V6BeSi [Pm-3] / PBE / cell volume per atom 13 Å³/atom
Ti2Ta3Al2C3 [R-3m] / r²SCAN / cell volume per atom 13 Å³/atom
KInTi2O6 [Pmc21] / r2SCAN+U / cell volume per atom 11 Å³/atom
YAl [Cmcm] / PBE / cell volume per atom 25 Å³/atom
Li11BiO8 [Cm], spin polarisation off / r²SCAN / cell volume per atom 9 Å³/atom
LiMn2SnSe4 [I-42m] / PBE / cell volume per atom 26 Å³/atom
LaPt5Sn [R-3m] / r²SCAN / cell volume per atom 19 Å³/atom
TlSe-type InGaTe2 [I4/mcm] / PBE / cell volume per atom 31 Å³/atom